DFT (r2SCAN) predicts that an O atom (neighbours Ga at 1.80 Å (which has 4 O), Zn at 1.96 Å (4 O), In at 2.16 Å (5 O); 2.72 Å from the defect) at interstitial H (charge -1; as H on metal; nearest metals Zn at 1.6 Å, Zn at 1.9 Å, Zn at 2.6 Å, Zn at 2.8 Å and Zn at 2.9 Å) in amorphous InGaZnO_x (In/Ga/Zn molar ratio 1/1/4) (remark: such values missed their lab check; a learned potential made the glass; usually not the lowest form at this charge; includes a lasting rearrangement of the glass) has a ¹⁷O quadrupole coupling constant (C_Q) of 4.67 MHz and a η_Q of 0.43.
detailed balance with unit sticking on rev-vdW-DF2 predicts that cyclo[CH(SiH3)CHCHCHCH] adsorbate on the Si-terminated (111) surface of CoSi2 (remark: this method missed its lab check on binding energies) has a base-10 logarithm of the desorption rate constant in s⁻¹ at 200 °C of 10.4, a base-10 logarithm of the desorption rate constant in s⁻¹ at 300 °C of 11.7 and a base-10 logarithm of the desorption rate constant in s⁻¹ at 400 °C of 12.6.
r2SCAN with spin–orbit coupling gives Pd5HgP in P4/mmm, No. 123 (r2SCAN structure) a ρ₀λ product along a (constant mean free path approximation) of 14.7 ×10⁻¹⁶ Ω m², a ρλ along the c axis at constant λ of 12.9 ×10⁻¹⁶ Ω m² and a ρλ product (constant mean free path, from the direction-averaged conductivity) of 14.0 ×10⁻¹⁶ Ω m².
rev-vdW-DF2//r2SCAN+rVV10 gives the etch step (*N)SiF3 + HCl(g) → *NH + SiClF3(g) (HCl breaking the last Si-N back bond; once the site has reacted with 2 HF) on amorphous Si3N4 terminated with 4.3 F atoms and 4.3 NH groups per nm² (at the Si that starts bonded to F at 1.57, F at 1.57, F at 1.58 and N at 1.68 Å, whose 1.68 Å bond breaks, 1.16 nm² cell) (remark: not checked against measurements; its edge-sharing tetrahedra may be unusually reactive; one patch of a glass that a learned potential made; one site of one small amorphous model; the reference surface relaxed to a lower form; the surface is metastable, as it has a lower form) an energy of the separated products relative to the separated reactants of 0.10 eV, an energy change on forming the adsorbed products from the separated reactants of -0.19 eV and a desorption energy of the gas-phase product of 0.29 eV.